{"formula": "zinc metagermanate ilmenite", "case": "free holes", "xc": "PBEsol on HSE06 bands", "remark": "The mobility isn't shown to be converged with the carriers' mesh of wavevectors; At their thermal speed the carriers would travel less than 0.5 nm between collisions, so transport in bands, which the calculation assumes, doesn't hold", "effective density of states N_eff at room temperature [×10¹⁹ per cm³]": 88, "modelled thermopower at room temperature for a carrier density of 1 × 10¹⁸ cm⁻³ [μV K⁻¹]": 730, "PF_max (model, 300 K) [μW/(cm K²)]": 11, "electronic contribution to the dielectric constant": 3.90, "total dielectric constant (electronic + ionic)": 15.1, "phonon cutoff energy [meV]": 88}